Computed values

- ordered W0.8Mo0.2C [Cm, No. 8]: DFT (PBEsol) formation energy -0.24 eV/atom